1. Si(110), with one H on each top Si atom, band of the antisymmetric Mo-O stretch of O bonded to Mo (one mode per cell) at the reacting site after the step Si-H* + MoO2Cl2 → Si-MoO2Cl* + HCl, 1.3 nm² cell: GGA-PBEsol (remark: not checked against measurements; another conformer than in r2SCAN+rVV10; a dipole slope is far from the other methods'; the product may have lower forms) IR band intensity per simulation cell (electric field along the surface normal) 0.0 km/mol
2. diamond (C), substitutional Be impurity paired with a substitutional Si impurity, charge -1, spin 1/2, about C3v symmetry, nucleus: C with 4 C at 1.52 to 1.55 Å, 2.66 Å from the atom with the most spin, mean of 3 alike: r2SCAN on HSE06 geometries (remark: in a test radical the isotropic part was over 25% off the all-electron value) carbon-13 contact hyperfine coupling 10.8 MHz, dipolar ¹³C hyperfine coupling constant T (A∥ = a_iso + 2T) 1.88 MHz
3. clean monoclinic HfO2(001) surface, Si atom (bonded to N and 3 C; Si-N 1.72 Å, Si-C 1.85 to 1.93 Å) of intact adsorbed SiMe3(NHSiMe3), 0.95 nm⁻² coverage: r2SCAN on r2SCAN+rVV10 geometries (remark: the surface is metastable, as it has a lower form; at best metastable, as a reacted form is lower; a bond of the surface opens) Bader charge on Si in the ground state 2.87 e, Q_Bader of Si (final state, incl. core-hole charge) 2.15 e, ΔN_Bader of the adsorbate (core-hole state minus ground state, overestimates charge transfer) 0.13
4. aluminum nitride AlN, Ti-on-Al substitution, net spin moment: 0 μB for charge +1, 1 μB for charge 0: DD-r2SCAN (remark: such values missed their lab check) emission FWHM at 0 K for electron capture in charge state +1 0.65 eV, FWHM at 0 K of the luminescence from hole capture by a centre of charge 0 0.63 eV
5. zinc blende Zn0.67Mg0.33O with Sc on 4.17% of the cation sites and compensating vacancies on 2.08% of the cation sites, stress-free, one quasi-random Zn29Mg16Sc2O48 cell: r2SCAN+rVV10 volume per cation 23.65 Å^3
6. otherwise H-covered Ge(001)-2×1, reaction SiHCl3(g) → SiHCl2* + Cl* (dissociative adsorption; SiHCl2 goes to the Ge atom and Cl to the Sn atom) at neighbouring atoms of two dimers in one row (bare Ge and bare Sn), 2.56 nm² cell: r2SCAN+rVV10 R(Si-Ge) in the transition-state geometry, new bond 2.74 Å, R(Cl-Sn) in the transition-state geometry, new bond 2.94 Å, TS bond length of the Si–Cl bond that is cleaved 2.15 Å, lower bound on the size of the imaginary frequency along the reaction coordinate at the TS 40 1/cm
7. reaction CHCHCCHO* + O* → CHCHCCO* + OH* on the Rh(100) surface: rev-vdW-DF2 d_TS(C-H), breaking bond 1.48 Å, H–O distance in the transition state, forming bond 1.25 Å, ν_imag of the transition state (magnitude, slab frozen) 1610 1/cm, Q_ads^TS (Bader, net) -1.35 e, E_ZPE(TS) − E_ZPE(IS) -0.15 eV
8. interstitial Ti in amorphous W50Si20N30, optimized from starting points in the largest free-volume pockets, avg. over sites: r²SCAN (remark: not checked against measurements; a learned potential made the glass; the glass settled further at some sites) solution energy referenced to bulk Ti -1.42 eV
9. Si–Si bond rupture in aqueous medium with OH⁻ as the etching species (silicon represented by the cluster SiH(SiH3)2–SiH3), no explicit water beyond the model, etchant concentration 1 mol·L⁻¹, associative mechanism: ωB97M-V/SMD//B3LYP-D4 (remark: this method missed its lab check; with so few waters the separated reactants lie too high, so the etchant seems too reactive) electronic energy of the entrance-channel complex relative to the separated-reactant asymptote -7.8 kJ mol⁻¹, electronic energy of the first transition state (Si-O bond formation) relative to the separated reactants -4.9 kJ mol⁻¹, electronic energy of adduct IM1 with respect to the separated reactants -55.2 kJ mol⁻¹, electronic energy of TS2 (Si–Si bond cleavage) relative to separated reactants -28.3 kJ mol⁻¹, E_elec rel. to isolated reactants (2nd intermediate, bond broken, new group on centre) -41.4 kJ mol⁻¹, electronic energy change from the separated reactants to transition state 3 (hydrogen transfer) -23.8 kJ mol⁻¹
10. amorphous In-Ga-Zn oxide (In:Ga:Zn = 10:1:1), In atom (bonded to 6 O; 3.50 Å from the defect) at an O vacancy holding two H (charge +2; as one H on metal and a hydroxyl; the missing O was bonded to 2 Ga and 1 Zn; nearest metals Ga at 1.8 Å, Zn at 1.9 Å, Ga at 2.8 Å, Ga at 3.2 Å and In at 3.5 Å): LAK on r2SCAN geometries (remark: such values missed their lab check, which had only other elements; a learned potential made the glass) ¹¹⁵In NQCC (C_Q) 257 MHz
11. solid AlCe(OtBu)7, molecular crystal, space group R3, 1 formula unit per primitive cell: PBE0-D4//rev-vdW-DF2 (remark: the same calculation in rev-vdW-DF2 missed its lab check on differences between like compounds) static energy of sublimation ΔE_sub, phonons and molecular vibrations excluded 124.1 kJ mol⁻¹, latent heat of sublimation at 298 K 121.8 kJ mol⁻¹, static sublimation energy (D4 dispersion term only) 149.8 kJ mol⁻¹
12. antiferrodistortive TiSrO3, Cr-on-Ti substitution, defect charge +1, electron spin 1/2, point symmetry ~C1: DD-PBE0 on HSE06 geometries (remark: some of the distortion may be the host's own) total net spin on chromium atoms 1.00 electrons, total net spin on oxygen atoms -0.02 electrons, total net spin on strontium atoms 0.00 electrons, total net spin on titanium atoms 0.01 electrons